Simulation summary

According to RPBE, Co on the Al site at the (112)[1-10] symmetric tilt grain boundary of θ-CuAl2 (solute coverage of 1.21 nm⁻²) (remark: not checked against measurements; may include another fault beside the boundary; a lower structure may exist; a lower, rearranged form isn't counted) has a segregation energy relative to the equivalent site in bulk CuAl2 (negative if bound), most stable site of -1.20 eV.